compound, space group, functional, energy of mixing from YCuC and LuCuC in the P42/mmc structure [meV/atom]
tetragonal Y3LuCu4C4, I-42m, r2SCAN+SOC, 1.426